Relaxed structures from a DFT study of V on B's site at the perfect screw dislocation in BN (F-43m)

They can include metastable forms and reference structures, such as a clean host or a free molecule. Learned potentials proposed many of the starting structures, and made any amorphous part.

The defect in the dipole's cell (B287N288V, charge +1, net moment 1 μB), relaxed in r2SCAN:
576
Lattice="13.5706 -12.5353 1.2763 13.1723 12.5353 -1.2763 0 0 10.2107" pbc="T T T"
B 9.374 6.489 -0.492
N 9.374 8.04 -0.479
N 10.878 3.884 -0.358
N 16.782 6.029 -0.353
B 18.261 6.559 -0.426
B 10.855 8.561 -0.356
N 15.316 3.93 -0.272
B 12.352 4.416 -0.315
B 16.782 4.472 -0.323
N 12.346 5.979 -0.342
B 13.819 6.517 -0.314
N 13.813 8.081 -0.29
B 15.284 8.62 -0.28
N 10.852 10.123 -0.275
N 13.875 1.822 -0.155
B 15.326 2.367 -0.189
N 15.266 10.187 -0.201
B 12.313 10.669 -0.182
N 12.476 -0.291 0.032
B 9.507 0.194 0.01
B 25.099 0.204 -0.008
B 2.746 0.283 0.024
B 13.914 0.254 -0.017
B 16.915 -1.815 0.189
N 8.154 -0.385 0.248
B 7.05 0.387 0.244
N 2.708 1.85 0.171
N 11.049 -2.399 0.255
B 4.161 2.396 0.252
N 4.16 3.949 0.34
N 19.897 -2.401 0.438
N 9.575 -4.48 0.461
B 19.92 -3.944 0.493
B 8.085 -1.857 0.485
N 7.131 1.863 0.505
N 21.997 3.936 0.532
B 5.639 4.47 0.456
B 21.984 2.418 0.556
B 7.131 6.524 0.595
B 21.38 -1.968 0.683
N 21.289 -0.517 0.734
B 6.574 -3.894 0.772
N 6.572 -2.333 0.819
N 20.488 1.864 0.802
B 8.65 2.329 0.79
N 8.641 3.89 0.759
B 19.003 4.484 0.831
N 10.121 5.968 0.833
N 19.01 6.032 0.805
N 5.087 -4.417 0.87
N 17.53 3.954 0.943
B 10.128 4.407 0.858
B 11.602 6.492 0.911
B 16.037 6.545 0.944
N 11.599 8.053 0.936
B 20.306 0.379 0.987
B 17.524 2.402 1.033
N 13.102 3.903 0.996
B 14.569 4.444 0.993
N 14.564 6.006 0.964
N 16.032 8.108 0.966
B 13.07 8.592 0.996
B 3.554 -1.808 1.083
N 11.662 1.796 1.078
N 16.078 1.851 1.112
B 13.118 2.338 1.078
N 13.057 10.159 1.076
B 14.516 10.704 1.117
N 25.852 -0.294 1.238
N 10.292 -0.319 1.344
N 14.671 -0.263 1.301
N 3.5 -0.235 1.254
N 19.02 -0.218 1.328
B 11.718 0.224 1.266
B 0.556 0.254 1.289
B 4.925 0.322 1.333
B 16.106 0.284 1.256
V 22.741 0.258 1.271
B 14.708 -1.831 1.433
N 11.836 -10.744 1.496
B 13.318 -10.196 1.487
N 13.254 -2.373 1.471
N 17.679 -2.337 1.546
B 10.3 -1.877 1.528
N 4.908 1.878 1.525
N 13.3 -8.629 1.564
B 14.772 -8.091 1.564
N 14.764 -6.528 1.59
B 11.805 -6.024 1.639
B 16.237 -5.996 1.611
N 11.799 -4.47 1.609
N 16.229 -4.433 1.587
B 13.268 -3.934 1.552
B 17.7 -3.91 1.625
B 19.138 -1.824 1.576
B 10.334 -8.098 1.701
N 10.321 -6.551 1.718
N 8.838 -2.416 1.706
B 6.368 2.408 1.707
N 19.211 -6.514 1.752
B 8.829 -3.944 1.78
N 22.77 2.027 1.752
N 6.389 3.943 1.78
N 20.699 -4.453 1.857
B 7.886 4.434 1.947
B 21.241 4.478 1.913
N 7.884 5.991 1.938
B 7.325 -5.986 1.961
N 7.329 -4.437 1.965
B 22.199 -3.962 2.023
N 22.205 -2.407 2.07
N 19.755 3.957 2.064
B 9.374 6.496 2.06
B 18.261 6.561 2.128
N 9.374 8.053 2.073
B 4.337 -3.895 2.203
N 9.428 1.777 2.225
B 19.723 2.427 2.151
N 10.878 3.884 2.194
B 12.353 4.416 2.238
B 16.782 4.473 2.231
N 12.347 5.98 2.211
N 16.783 6.03 2.2
B 13.82 6.517 2.239
B 10.858 8.564 2.2
N 4.318 -2.326 2.283
B 23.695 -1.911 2.286
B 5.789 -1.793 2.252
N 18.274 1.883 2.318
B 10.896 2.314 2.277
N 15.317 3.931 2.281
N 13.814 8.082 2.263
B 15.285 8.621 2.273
N 10.859 10.12 2.287
N 13.875 1.822 2.398
B 15.326 2.368 2.365
N 15.268 10.188 2.352
B 12.321 10.674 2.377
N 1.306 -0.262 2.528
N 5.698 -0.206 2.534
B 13.915 0.255 2.537
B 18.271 0.329 2.514
N 12.477 -0.29 2.585
N 23.781 -0.34 2.616
N 16.862 -0.235 2.588
B 9.508 0.194 2.563
B 25.157 0.237 2.586
B 2.748 0.284 2.576
N 14.075 -10.711 2.714
B 15.533 -10.167 2.747
B 12.504 -1.855 2.724
B 16.919 -1.811 2.748
N 2.71 1.852 2.723
N 15.519 -8.604 2.829
N 14.016 -4.447 2.839
B 15.483 -3.913 2.831
N 11.05 -2.397 2.808
N 15.465 -2.347 2.753
N 8.154 -0.384 2.801
B 7.05 0.387 2.797
B 4.162 2.397 2.805
B 11.112 -10.143 2.88
N 11.096 -8.603 2.925
B 12.567 -8.09 2.874
B 16.988 -8.067 2.881
N 12.553 -6.537 2.895
N 16.985 -6.508 2.909
B 14.025 -6.007 2.867
B 11.053 -3.949 2.897
N 4.162 3.952 2.893
B 9.574 -6.018 3.043
B 18.465 -5.986 2.981
N 9.575 -4.477 3.015
N 18.461 -4.421 2.958
N 19.946 -2.329 2.993
B 8.085 -1.856 3.038
B 5.64 4.473 3.008
B 19.947 -3.907 3.051
N 7.131 1.864 3.057
B 22.01 2.428 3.109
N 21.996 3.958 3.12
B 7.131 6.531 3.146
N 8.077 -6.52 3.174
B 6.574 -3.893 3.325
B 21.459 -1.848 3.279
B 8.65 2.329 3.342
N 8.64 3.891 3.31
N 5.087 -4.416 3.423
N 6.572 -2.333 3.372
N 21.56 -0.335 3.414
N 20.497 1.898 3.357
B 10.128 4.408 3.41
B 19.001 4.489 3.389
N 10.121 5.97 3.384
N 19.009 6.036 3.36
N 13.102 3.903 3.548
N 17.528 3.957 3.498
B 14.569 4.444 3.546
N 14.565 6.007 3.517
B 11.602 6.493 3.463
B 16.038 6.545 3.497
N 11.6 8.052 3.488
N 16.032 8.108 3.518
B 13.071 8.592 3.548
B 3.555 -1.807 3.636
B 20.425 0.42 3.58
N 11.662 1.796 3.63
B 13.118 2.338 3.631
B 17.523 2.405 3.59
N 13.06 10.158 3.63
N 16.077 1.853 3.666
B 14.518 10.703 3.671
N 25.885 -0.285 3.812
N 3.501 -0.235 3.807
B 11.718 0.224 3.819
B 22.909 0.226 3.846
B 16.105 0.285 3.812
N 10.292 -0.319 3.897
N 14.67 -0.262 3.856
N 19.09 -0.198 3.865
B 0.571 0.259 3.855
B 4.925 0.323 3.886
N 11.876 -10.717 4.048
B 13.335 -10.181 4.04
N 13.255 -2.371 4.024
B 14.708 -1.83 3.986
N 13.31 -8.618 4.117
B 14.778 -8.084 4.118
N 14.769 -6.523 4.143
N 16.235 -4.426 4.139
B 13.269 -3.932 4.105
N 17.695 -2.324 4.097
B 10.3 -1.876 4.082
B 19.166 -1.796 4.129
N 4.908 1.878 4.078
B 11.806 -6.02 4.194
B 16.242 -5.99 4.164
N 11.8 -4.467 4.163
B 17.71 -3.898 4.177
N 22.799 1.807 4.191
B 10.33 -8.083 4.271
N 10.323 -6.542 4.276
N 19.214 -6.509 4.304
B 8.829 -3.942 4.335
N 8.838 -2.415 4.26
B 6.368 2.408 4.259
N 6.389 3.944 4.332
N 20.702 -4.442 4.407
B 7.324 -5.982 4.52
N 7.328 -4.434 4.52
B 7.885 4.435 4.498
B 21.248 4.475 4.462
N 7.884 5.992 4.489
B 22.196 -3.947 4.576
N 22.203 -2.399 4.628
N 19.753 3.963 4.62
B 9.373 6.496 4.609
N 9.373 8.051 4.622
B 19.728 2.431 4.698
N 10.878 3.884 4.746
B 18.261 6.562 4.683
B 10.854 8.569 4.745
B 4.337 -3.895 4.757
N 4.319 -2.325 4.836
B 23.674 -1.881 4.834
B 5.789 -1.792 4.805
N 9.428 1.777 4.778
B 10.895 2.314 4.829
N 15.316 3.932 4.834
B 12.353 4.416 4.79
B 16.781 4.474 4.784
N 12.347 5.978 4.762
N 16.782 6.031 4.753
B 13.82 6.517 4.791
N 13.815 8.081 4.815
B 15.285 8.62 4.826
N 10.851 10.129 4.827
N 18.276 1.886 4.868
B 15.325 2.368 4.918
N 15.268 10.187 4.906
B 12.31 10.674 4.924
N 23.669 -0.31 5.045
N 13.874 1.823 4.951
N 1.313 -0.262 5.086
N 12.476 -0.29 5.138
N 5.698 -0.206 5.087
N 16.872 -0.233 5.131
B 9.507 0.194 5.116
B 25.107 0.233 5.121
B 2.751 0.284 5.132
B 13.914 0.255 5.09
B 18.293 0.33 5.057
N 14.084 -10.706 5.269
B 15.537 -10.164 5.301
N 15.467 -2.346 5.304
B 12.503 -1.854 5.277
B 16.924 -1.807 5.296
B 7.05 0.387 5.349
N 2.711 1.852 5.277
B 11.103 -10.196 5.407
N 15.521 -8.601 5.383
B 12.56 -8.103 5.427
B 16.989 -8.065 5.434
N 12.549 -6.544 5.447
B 14.024 -6.009 5.42
N 14.016 -4.448 5.392
B 15.485 -3.912 5.383
N 11.049 -2.397 5.362
N 8.154 -0.384 5.354
B 4.162 2.397 5.358
N 4.162 3.951 5.446
N 11.08 -8.633 5.476
N 16.986 -6.507 5.462
B 18.465 -5.984 5.534
N 18.461 -4.421 5.51
B 11.053 -3.949 5.451
N 19.942 -2.335 5.548
B 9.573 -6.016 5.6
N 9.575 -4.475 5.569
B 19.945 -3.905 5.602
B 8.085 -1.855 5.592
N 7.13 1.864 5.609
B 22.016 2.351 5.624
N 22.006 3.909 5.645
B 5.639 4.471 5.56
N 8.076 -6.517 5.734
B 7.129 6.526 5.697
B 21.448 -1.857 5.849
B 6.574 -3.892 5.88
N 6.572 -2.332 5.926
N 20.496 1.878 5.899
B 8.649 2.329 5.894
N 8.64 3.89 5.862
B 19.003 4.487 5.939
N 10.12 5.966 5.934
N 19.009 6.035 5.914
N 5.086 -4.416 5.976
B 10.128 4.406 5.961
B 11.601 6.491 6.013
B 16.037 6.545 6.05
N 11.598 8.049 6.034
N 21.519 -0.376 6.055
B 20.412 0.396 6.128
B 17.524 2.403 6.139
N 13.101 3.904 6.101
N 17.528 3.956 6.051
B 14.568 4.444 6.098
N 14.564 6.007 6.07
N 16.032 8.108 6.072
B 13.069 8.59 6.098
B 3.555 -1.808 6.19
N 11.661 1.797 6.183
N 16.078 1.852 6.218
B 13.117 2.338 6.184
N 13.056 10.157 6.179
B 14.515 10.702 6.222
N 25.856 -0.291 6.348
B 22.881 0.196 6.342
N 10.292 -0.319 6.449
N 14.672 -0.262 6.406
N 3.502 -0.235 6.361
N 19.071 -0.205 6.41
B 11.717 0.224 6.371
B 0.556 0.255 6.399
B 4.926 0.322 6.44
B 16.11 0.285 6.36
B 14.709 -1.83 6.537
N 11.866 -10.73 6.594
B 13.327 -10.189 6.589
N 13.255 -2.372 6.576
N 17.69 -2.328 6.649
B 10.3 -1.876 6.635
N 4.907 1.877 6.631
N 13.304 -8.625 6.669
B 14.775 -8.088 6.67
N 14.767 -6.526 6.695
B 11.802 -6.028 6.746
B 16.24 -5.992 6.716
N 11.798 -4.472 6.715
N 16.233 -4.428 6.691
B 13.268 -3.935 6.657
B 17.707 -3.901 6.729
B 19.156 -1.8 6.676
N 22.797 1.781 6.728
B 10.327 -8.11 6.814
N 10.32 -6.555 6.826
N 8.838 -2.415 6.813
B 6.367 2.407 6.812
N 19.212 -6.512 6.857
B 8.828 -3.943 6.888
N 6.387 3.941 6.884
N 20.699 -4.451 6.959
B 21.252 4.448 7.003
N 7.882 5.984 7.041
B 7.326 -5.986 7.071
N 7.328 -4.435 7.075
B 22.195 -3.962 7.128
B 7.884 4.431 7.05
N 22.204 -2.426 7.182
B 19.733 2.418 7.241
N 19.755 3.951 7.169
B 9.373 6.487 7.161
B 18.261 6.56 7.234
N 9.372 8.033 7.173
B 4.336 -3.895 7.31
N 9.428 1.777 7.331
N 10.878 3.884 7.299
B 12.352 4.416 7.343
B 16.781 4.473 7.335
N 12.345 5.979 7.315
N 16.782 6.03 7.306
B 13.819 6.517 7.344
B 10.854 8.555 7.292
N 4.318 -2.326 7.389
B 23.672 -1.898 7.37
B 5.789 -1.792 7.358
N 18.276 1.88 7.419
B 10.895 2.314 7.382
N 15.315 3.931 7.387
N 13.813 8.081 7.368
B 15.284 8.62 7.379
N 10.851 10.102 7.367
N 23.668 -0.332 7.544
N 13.874 1.822 7.503
B 15.325 2.368 7.469
N 15.266 10.187 7.457
B 12.309 10.664 7.472
N 1.304 -0.264 7.634
N 5.698 -0.206 7.64
B 13.914 0.254 7.641
B 18.288 0.325 7.602
N 12.476 -0.291 7.689
N 16.869 -0.236 7.684
B 9.507 0.194 7.669
B 25.098 0.22 7.655
B 2.746 0.283 7.683
N 14.076 -10.711 7.821
B 12.503 -1.856 7.829
B 16.919 -1.811 7.847
N 2.707 1.849 7.83
B 11.094 -10.213 7.948
B 15.532 -10.168 7.854
N 15.517 -8.605 7.935
N 14.013 -4.451 7.944
B 15.481 -3.916 7.935
N 11.049 -2.399 7.914
N 15.464 -2.348 7.855
N 8.154 -0.385 7.907
B 7.05 0.387 7.903
B 4.16 2.395 7.911
N 11.076 -8.645 8.027
B 12.554 -8.11 7.978
B 16.986 -8.069 7.987
N 12.546 -6.549 8
N 16.983 -6.511 8.014
B 14.02 -6.013 7.972
B 11.052 -3.953 8.003
N 4.159 3.948 7.998
B 9.573 -6.027 8.148
B 18.462 -5.99 8.086
N 9.575 -4.481 8.121
N 18.457 -4.427 8.062
N 19.937 -2.347 8.099
B 8.085 -1.856 8.144
B 5.637 4.467 8.113
B 19.94 -3.917 8.152
N 7.13 1.863 8.162
B 22.011 2.332 8.18
N 22.007 3.895 8.195
B 7.126 6.517 8.249
N 8.08 -6.534 8.279
B 6.574 -3.893 8.431
B 21.443 -1.882 8.386
B 8.649 2.328 8.447
N 8.64 3.889 8.416
N 5.086 -4.416 8.529
N 6.572 -2.332 8.479
N 20.497 1.861 8.452
B 10.128 4.406 8.516
B 19.003 4.483 8.486
N 10.12 5.965 8.49
N 19.009 6.032 8.464
N 21.525 -0.399 8.589
N 17.528 3.954 8.601
N 14.564 6.006 8.622
B 11.601 6.491 8.568
B 16.037 6.545 8.602
N 11.597 8.051 8.591
N 16.031 8.108 8.624
B 3.554 -1.808 8.742
B 20.416 0.376 8.673
N 11.661 1.796 8.736
B 13.118 2.338 8.736
B 17.523 2.402 8.687
N 13.101 3.903 8.654
B 14.568 4.444 8.651
B 13.068 8.59 8.652
N 13.054 10.157 8.732
B 22.887 0.147 8.829
N 16.077 1.851 8.769
B 14.514 10.702 8.774
N 25.856 -0.297 8.891
N 3.499 -0.236 8.912
B 11.717 0.224 8.923
B 0.553 0.252 8.948
B 16.105 0.284 8.909
N 10.292 -0.32 9.002
N 14.67 -0.263 8.958
N 19.072 -0.217 8.968
B 4.924 0.322 8.992
N 11.857 -10.74 9.144
B 13.319 -10.195 9.14
N 13.253 -2.374 9.128
B 14.706 -1.832 9.089
N 13.299 -8.63 9.221
B 14.771 -8.092 9.222
N 14.763 -6.53 9.248
N 16.229 -4.433 9.244
B 13.266 -3.937 9.21
N 17.682 -2.335 9.199
B 10.3 -1.877 9.187
B 19.144 -1.819 9.225
N 4.907 1.877 9.184
B 11.801 -6.031 9.298
B 16.236 -5.997 9.268
N 11.797 -4.474 9.267
B 17.7 -3.91 9.28
N 22.8 1.758 9.296
B 10.326 -8.119 9.362
N 10.319 -6.561 9.378
N 19.208 -6.52 9.409
B 8.829 -3.945 9.438
N 8.838 -2.417 9.365
B 6.367 2.407 9.365
N 6.388 3.941 9.438
N 20.692 -4.468 9.511
B 21.246 4.462 9.546
B 7.326 -5.99 9.617
N 7.328 -4.438 9.623
B 7.885 4.432 9.605
N 7.883 5.986 9.597
B 22.191 -3.987 9.674
N 22.19 -2.465 9.72
N 19.755 3.949 9.718
B 19.728 2.418 9.784
B 4.336 -3.895 9.862
N 4.318 -2.326 9.941
B 23.674 -1.94 9.901
B 5.789 -1.793 9.91
N 9.428 1.777 9.884
B 10.895 2.314 9.935
N 23.691 -0.418 9.996
N 18.275 1.878 9.97
B 18.27 0.324 10.146
N 1.303 -0.264 10.185
N 5.698 -0.206 10.192
N 16.862 -0.239 10.234
N 14.068 -10.714 10.375
B 15.528 -10.17 10.407
N 15.463 -2.35 10.409
B 12.503 -1.856 10.382
B 11.09 -10.22 10.502
N 15.515 -8.608 10.488
B 12.553 -8.112 10.53
B 16.984 -8.072 10.539
B 14.02 -6.015 10.524
N 14.012 -4.452 10.497
B 15.48 -3.917 10.488
N 11.073 -8.648 10.58
N 12.545 -6.55 10.552
N 16.979 -6.516 10.567
B 18.456 -5.998 10.638
N 18.445 -4.444 10.616
B 11.052 -3.952 10.554
B 9.573 -6.024 10.697
N 8.078 -6.529 10.826
